| Formula | Space group | Case | Theory | Remark | Result | expt. |
|---|---|---|---|---|---|---|
| wurtzite InN | P63mc | N vacancy | a hydrogen-like model (on r2SCAN's band mass) | a hydrogen-like estimate | depth of the donor charge transition level from the CBM 0.00 eV; depth of the defect's deepest level from the nearer band edge 0.00 eV | - |
| Cd$_{4}$B$_{6}$O$_{13}$ | #217 | - | r2SCAN for the defects, against the other code's G0W0 band edges | - | p-type pinning level above the G0W0 valence band edge 2.16 eV; E$_{CBM}$(G0W0) − E$_{F}$ at the n-type doping limit -0.24 eV | - |
| Zr$_{6}$MnZn$_{5}$ | #71 | - | DFT-r2SCAN | - | incompressibility 120 GPa | - |
| Zr$_{27}$Ti$_{9}$BN$_{36}$ | #8 | spin polarisation off | DFT-r2SCAN | - | D$_{calc}$ 6.77 g/cm^3; cohesive energy of the solid 6.96 eV per atom; total density of states (TDOS) at E$_{F}$ 0.324 per eV per atom | - |
| MnFe3Co4 | Im-3m | - | DFT-r2SCAN | - | atomic volume 12 Å³/atom | - |
| Mg15Zn8SnSe16S8 | P1 | - | r2SCANh | - | theoretical band gap with SOC 2.29 eV; D$_{calc}$ 3.62 g/cm^3; signed distance to the hull of all other phases (positive above) 54 meV per atom | - |
| AgPtO$_{2}$ | #10 | - | DFT-r2SCAN | - | D$_{calc}$ 10.31 g/cm^3; signed distance to the hull of all other phases (positive above) 42 meV per atom; cohesive energy of the solid 4.00 eV per atom | - |
| TmMn$_{6}$Ga$_{2}$Sn$_{4}$ | #191 | - | DFT-r2SCAN | - | shear modulus μ 55 GPa; E 130 GPa | - |
| Zr7N8 | P-1 | - | DFT-HSE06 | - | theoretical electronic band gap 0.0 eV | - |
| CaCo2Si2 | I4/mmm | - | r2SCAN+rVV10 | - | formation energy per atom -0.6 eV per atom | - |
| CdZn7Ta8O28 | C2 | - | r2SCANh | - | formation energy per atom -2.5 eV per atom | - |
| LaNi$_{2}$Al$_{3}$ | #191 | (20$\bar{2}$1) surface plane, spin polarisation off | DFT-r2SCAN | - | surface energy γ 1.5 J m-2 | - |
| Zr$_{5}$In$_{3}$Si | #193 | (11$\bar{2}$0) surface plane | r2SCAN+rVV10 | - | work function Φ 4.2 eV | - |
| InSiTe3 | P-31m | interstitial Mg | the study of a defect (r2SCAN+rVV10, against HSE06's band edges) | - | defect formation energy for a midgap Fermi level, minimized over the allowed atomic chemical potentials 0.50 eV; interstitial formation energy at mid-gap (elemental reference) -1.29 eV | - |
| Pb$_{7}$HgTi$_{8}$O$_{24}$ | #99 | - | B3LYP | - | theoretical electronic band gap 3.0 eV | - |
| Sc2NS | R-3m | (10-14) surface | the study of adsorption in HSE06 (starting from r2SCAN's structures) | - | hydrogen adsorption energy calculated with the HSE06 hybrid functional -0.18 eV; chlorine adsorption energy calculated with the HSE06 hybrid functional -2.15 eV; HSE06 adsorption energy difference ΔE_H* − ΔE_Cl* 1.96 eV | - |
| BaMn$_{2}$O$_{3}$ | #71 | (011) surface plane | DFT-r2SCAN | may be polar | surface energy γ 1.4 J m-2 | - |
| HfTi$_{2}$N$_{2}$ | #71 | (103) surface plane | RPBE | - | E$_{ad}$ of H using RPBE -0.69 eV; adsorption energy of OH calculated with the RPBE functional -1.536 eV; RPBE adsorption energy difference ΔE_H − ΔE_OH 0.84 eV | - |
| Ag2HgSiTe3Se | Cm | (010) surface | RPBE | relaxed again to an a axis 7% longer than its try's | E$_{ad}$ of C using RPBE 4.30 eV | - |
| MnIr7N16 | P1 | - | DFT-r2SCAN | - | total magnetic moment per atom 0.0 μB per atom | - |
| Mn$_{2}$Fe$_{5}$ | #2 | - | DFT-r2SCAN | - | atomic volume 12 Å³/atom | - |
| MnZnSb | #11 | - | DFT-r2SCAN | - | highest magnetic moment on any atom 3.66 μB; μ_0M_s 0.00 T; modulus of the electron spin polarization P(E$_{F}$) 0.00 %; energy advantage of parallel spin alignment over the best alternative arrangement -20 meV per magnetic atom | - |
| Os | #194 | (10$\bar{1}$0) surface plane | DFT-r2SCAN | - | work function Φ 5.1 eV | work function 5.34 eV (single crystal, (10-10) face) |
| alpha-PtO$_{2}$ | #164 | - | rev-vdW-DF2 | - | atomic volume 12 Å³/atom | - |
| scheelite CaWO$_{4}$ | - | - | DFT-HSE06 | - | theoretical electronic band gap 5.8 eV | - |
| MgInAlTe4 | I-4 | - | DFT-HSE06 | - | theoretical minimum direct band gap 2.38 eV; theoretical band gap with SOC 1.90 eV | - |
| LiZnAs | P4/nmm | elements: metals | DFT-r2SCAN | - | lowest formation energy of an A$_{B}$ + B$_{A}$ antisite defect pair 0.55 eV | - |
| GeAs$_{2}$Se$_{4}$ | #166 | Ga replacing As | the study of a defect (r2SCAN+rVV10, against HSE06's band edges) | - | defect formation energy for a midgap Fermi level, minimized over the allowed atomic chemical potentials 0.19 eV; mid-gap defect formation energy minimised over sites and allowed chemical potentials 0.19 eV | - |
| BaLa$_{2}$ZnS$_{5}$ | #140 | - | r2SCAN+rVV10 | - | shear modulus μ 37 GPa; E 93 GPa | - |
| LuAsSe | Pnma | - | DFT-r2SCAN | - | elongation ratio of the Wulff shape 1.01; degree of flatness of the equilibrium particle shape 1.732; surface area fraction of the dominant form on the equilibrium crystal shape 43 %; area-weighted mean surface energy from the Wulff construction 0.59 J m-2; formation energy E$_{f}$ of 5 nm NPs -1.421 eV per atom; sphericity Ψ of the equilibrium particle shape 0.87 | - |
| HfZr$_{2}$N$_{2}$ | #164 | - | DFT-r2SCAN | - | total magnetic moment per atom 0.0 μB per atom | - |
| AgZnGaS$_{3}$ | #20 | - | DFT-r2SCAN | - | incompressibility 73 GPa | - |